Computed values

Calculations on the gas-phase adduct of MoF₅ with SiH₂Cl₂ preceding the silylation step that forms Mo(SiHCl₂)F₄ and HF (doublet) with PW6B95-D3(BJ)//ωB97X-D3(BJ) (remark: not checked against measurements) yield a relative enthalpy at 298 K (vs. separated reactants) of -31.6 kJ/mol.
With r2SCAN+rVV10 on rev-vdW-DF2 geometries, we obtain for an ordered monolayer of the thiol C8H18S (R-SH → RS* + ½ H2, R = octyl) on bare θ-TaN(0001), ending in Ta (remark: this kind of calculation missed its lab check) a coverage Γ of lowest E per molecule (tested at 3.84, 4.48 and 5.38) of 4.48 molecules/nm².
With PBEsol, we obtain for a lone Sn ad-atom on Au(100) (remark: the same calculation in r2SCAN+rVV10 missed its lab check on barriers) a ΔE_hop, easy direction of 0.774 eV.
Calculations on an O atom (neighbours Ga at 1.85 Å (which has 4 O), Zn at 1.97 Å (3 O), Zn at 2.04 Å (5 O), Zn at 2.21 Å (4 O); 2.92 Å from the defect) at an O vacancy (charge 0; the missing O was bonded to 1 Ga and 3 Zn; nearest metals Ga at 1.6 Å, Zn at 1.6 Å, Zn at 2.1 Å, Zn at 2.4 Å and Ga at 3.4 Å) in non-crystalline In–Ga–Zn oxide with [In]:[Ga]:[Zn] = 1:3:6 with r2SCAN (remark: such values missed their lab check; a learned potential made the glass) yield a nuclear quadrupole coupling constant C_Q of ¹⁷O of -3.22 MHz and an electric field gradient asymmetry parameter of 0.72.
With PBEsol, we obtain for Zn/Hf co-substituted wurtzite AlN with cation-site fractions of 8.33% Zn and 8.33% Hf ((0001) film at -1% biaxial strain, one quasi-random Al40Zn4Hf4N48 cell, uniform polarization reversal through the layered hexagonal structure) (remark: the same calculation in r2SCAN+rVV10 missed its lab check; real films switch at far lower fields) an intrinsic coercive field from the maximum slope of the switching path, forward of 32.6 MV/cm and an intrinsic switching field from the maximum slope of the energy path, backward of 32.5 MV/cm.
Calculations on a Cl atom (bonded to Al, and to 2 Co of the surface) of intact adsorbed AlMe2Cl on pristine Co(0001) (coverage 1.19 per nm²) with r2SCAN ΔSCF on r2SCAN+rVV10 geometries (remark: its lab check passed, but had no case like this; partly dissociated, with a bond stretched by over 18%; at best metastable, as a reacted form is lower) yield a BE(Cl 2p3/2) relative to the Fermi edge with single-line experimental calibration of 198.84 eV.
With HSE06, we obtain for a Fe_{Y} center in bixbyite Y₂O₃ (charge -2, spin 3/2, on the Y site with 6 O at a mean 2.28 Å, about C1 symmetry, nucleus: O with 4 Y at 2.22 to 2.29 Å, 3.72 Å from the atom with the most spin) (remark: the sign means little, as η is near 1) a ¹⁷O quadrupole coupling constant of 0.86 MHz and an asymmetry parameter η of 0.95.
Calculations on the Zr_{In}–Zn_{In} center in bixbyite In₂O₃ (charge 0, on the In site with 6 O at 2.18 Å and the In site with 6 O at 2.13 to 2.23 Å) with r2SCAN (remark: such values missed their lab check) yield an initial-state ΔEB(O 1s), defective minus perfect crystal, for a single atom 1.4 Å from the defect centre (lower signed value of 2 site types there) of -0.21 eV, an O 1s BE shift vs. defect-free bulk in the initial-state approximation (single atom 1.4 Å from the defect centre, higher-valued of 2 environments at this distance) of -0.10 eV, an O 1s XPS binding energy shift from the pristine host (initial-state approximation, one atom 2.5 Å away from the defect center) of -0.23 eV, an initial-state ΔEB(O 1s), defective minus perfect crystal, for a single atom 2.8 Å from the defect centre (lower signed value of 2 site types there) of -0.26 eV, an O 1s BE shift vs. defect-free bulk in the initial-state approximation (single atom 2.8 Å from the defect centre, higher-valued of 2 environments at this distance) of 0.09 eV and an O 1s XPS binding energy shift from the pristine host (initial-state approximation, one atom 2.9 Å away from the defect center) of 0.02 eV.
With rev-vdW-DF2, we obtain for the band of the rock of CH2 bonded to C and Zn (mixed with the rock of CH3 bonded to C; one mode per cell) at the reacting site after the step Hf-O-H* + ZnEt2 → Hf-O-ZnEt* + C2H6 (earlier: HfCl4 binds at O-H and loses Cl as HCl, then H2O replaces the grafted group's Cl with OH, releasing HCl (three times)) on α-cristobalite SiO2(101) with 4.9 single silanols per nm² (1.6 nm² cell) (remark: not checked against measurements; the product may have lower forms) an IIR per cell (E ⊥ surface) of 2.0 km/mol.
With r2SCAN, we obtain for Si-doped InSb (F-43m, 4.5×10²⁰ cm⁻³, 3.12% of In sites substituted) (periodic array of neutral dopants, at the undoped r2SCAN+rVV10 lattice, no spin-orbit coupling) (remark: not checked against measurements; the Fermi level is uncertain; the doped cell's gap is inverted; the sampled k-points may miss some valleys) a penetration of the Fermi level into the conduction band of 1.004 eV.
Calculations on a Ni_{C} center in C in No. 227 (charge +2, no free-carrier scattering) with HSE06 (partly with r2SCAN force constants) + T-matrix and Boltzmann transport (remark: the same calculation in r2SCAN missed its lab check on dopants that give free carriers; rough, as it's largely extrapolated to long waves; from a small supercell, whose images affect the defect strongly) yield a phononic thermal conductivity at 300 K with 1 × 10²¹ defects per cubic centimetre of 194 W/(m·K).
Calculations on the Ga_{Hf}–C_{O} center in HfZrO₄ in No. 7 (polar orthorhombic phase, Hf and Zr in alternate (001) planes, charge 0, spin 1/2, on the O site with 2 Hf and 1 Zr at a mean 2.11 Å, about C1 symmetry, nucleus: O with 1 Ga at 1.95 Å and 2 Zr at 2.02 to 2.10 Å, 2.96 Å from the atom with the most spin) with PBEsol on HSE06 geometries (remark: this charge is never the stable one) yield an isotropic part of the ¹⁷O hyperfine tensor of -7.59 MHz, an anisotropic ¹⁷O hyperfine coupling constant b (A∥ = a + 2b) of -2.86 MHz and a Voronoi spin population of the atom of 0.020 electrons.
Calculations on an extra Mn atom in organosilicate glass (SiCOH) with one methyl group to each Si (charge 0, mean over cells) with r2SCAN+rVV10 on r2SCAN geometries (remark: not checked against measurements; the glass is a bond-switching model; an electronic state is unsure) yield an energy barrier to migrate 10 Å from the most stable site of 2.23 eV.
With r2SCAN, we obtain for an ordered alloy with germanium at a site fraction x = 1/8 on the gallium sublattice of GaAs in No. 216 (neutral Ga7GeAs8 cell of symmetry F-43m, in shear on (111) along [11-2], other stresses relaxed) a deformation energy (42% strain in shear) of 220.2 meV atom⁻¹, a deformation energy (45.5% strain in shear) of 249.8 meV atom⁻¹ and a deformation energy (49% strain in shear) of 278.5 meV atom⁻¹.
With TASK, we obtain for a Si vacancy near the SiO₂/SiC (4H) interface on the polar faces, structure model 3 (3.2 Å into the 4H-SiC from interface 1, the Si face, (0001), of 4H-SiC against SiO2, at a site bonded to 4 C) (remark: one site in one model; shallow levels aren't counted; the defect moves or rebonds away from this site) a stable charge state at the VBM of 4H-SiC of 2 e and a lowest-formation-energy charge state at the 4H-SiC conduction band minimum of -3 e.
With r2SCAN+rVV10, we obtain for a parallel bilayer of WSi2N4 in AbBcBbA AbBcBbA stacking (at -2% biaxial strain, sites lettered from the bottom, anions in capitals) (remark: not checked against measurements) a total energy relative to AbBcBbA BcCaCcB stacking of 57.38 meV per unit cell and a vertical distance between the nearest atomic planes of adjacent layers of 3.447 Å.
With HSE06, we obtain for the Be_{Si}–Be_{Si} center in 4H-SiC (in its lowest form at each charge) (remark: not checked against measurements) a CTL (0/-1) referenced to the valence band edge, cell volume changed hydrostatically by -1.5% of 0.317 eV, a CTL (0/-1) referenced to the valence band edge, cell volume changed hydrostatically by +1.5% of 0.306 eV, a (0/-1) charge transition level above the VBM at -1% strain under uniaxial stress along [100], most favorable defect orientation of 0.264 eV and a (0/-1) charge transition level above the VBM at +1% strain under uniaxial stress along [100], most favorable defect orientation of 0.274 eV.
Calculations on a B_{As} center in Al₄Sb₃As in No. 215 (an ordered alloy) with DD-RSH-CAM yield a closest boron–aluminum distance, charge state 0 of 2.12 Å, an off-center displacement of B (charge state 0) of 0.06 Å, a closest boron–aluminum distance, charge state -1 of 2.11 Å and an off-center displacement of B (charge state -1) of 0.00 Å.
With rev-vdW-DF2, we obtain for the band of the bend of CH bonded to two C and Ta (the lower in wavenumber of 2 such; one mode per cell) at the reacting site after the step RuCp2 → Ru(C5H5)* + C5H5* on bare Ta(110) surface (1.2 nm² cell) (remark: not checked against measurements; the product may have lower forms) an IIR per cell (E ⊥ surface) of 1.0 km/mol.
With rev-vdW-DF2, we obtain for the transition state for diffusion of O into the Al-terminated γ-TiAl(110) surface (indices of the four-atom cell, the most weakly bound atom of an adsorbed layer of 10.2 O atoms/nm² (7 per cell), with the others left on the surface, between its most stable site on the surface and that up to 2.15 Å deep) (remark: the saddle leads to a state with another adatom moved) a maximum host displacement Δr_max due to all O atoms in the cell of 0.96 Å and a total host strain energy E_strain from all O atoms in the cell of 2.67 eV.
With PBEsol on HSE06 geometries, we obtain for the Bi_{Si}–Au_{Si} center in Si (charge +1, spin 3/2, about C3v symmetry, nucleus: Bi with 3 Si at 2.62 Å and 1 Au at 2.75 Å, part of the defect, 2.75 Å from the atom with the most spin) (remark: the ground state is unsure; not a gapped ground state in this method; the isotropic part lacks core polarization) a ²⁰⁹Bi isotropic hyperfine parameter a of 591 MHz and an anisotropic ²⁰⁹Bi hyperfine constant b (A∥ = a + 2b) of 51.9 MHz.
Calculations on a Ru_{Ti} center in tetragonal SrTiO₃ in No. 140 (charge +1, spin 3/2, about C1 symmetry, nucleus: Ti with 6 O at 1.87 to 2.04 Å, 3.93 Å from the atom with the most spin, mean of 3 alike) with DD-PBE0 on HSE06 geometries (remark: not checked against measurements; some of the distortion may be the host's own) yield a nuclear quadrupole coupling constant CQ of ⁴⁷Ti of 10.4 MHz.
Calculations on an O atom (bonded to 4 In; to 3 In without the defect; 3.91 Å from the defect) at an O vacancy (charge +2; the missing O was bonded to 3 In and 1 Ga; nearest metals Ga at 2.3 Å, In at 2.6 Å, In at 2.6 Å, In at 2.6 Å and Zn at 2.7 Å) in non-crystalline In–Ga–Zn oxide with [In]:[Ga]:[Zn] = 4:1:1 with HSE06 on r2SCAN geometries (remark: such values missed their lab check; a learned potential made the glass; the sign means little, as η is near 1) yield a nuclear quadrupole coupling constant C_Q of ¹⁷O of -3.10 MHz.
Calculations on H₂* → 2 H* on acac-precovered Mo(110) (2.3 acac/nm²) (1.75 nm² cell, acac: acetylacetonate) with harmonic transition-state theory on rev-vdW-DF2 (remark: this method missed its lab check on clean surfaces' barriers; the layer has a lower arrangement that the search missed) yield a log10 of the forward rate coefficient in s⁻¹ at 200 °C of 13.0, a log10 of the forward rate coefficient in s⁻¹ at 300 °C of 13.1, a log10 of the forward rate coefficient in s⁻¹ at 400 °C of 13.1, a log10 of the reverse rate constant in s⁻¹ at 300 °C, per site at unit coverages of 5.5 and a log10 of the reactive sticking coefficient at 300 °C, neglecting site blocking by the layer of 0.0.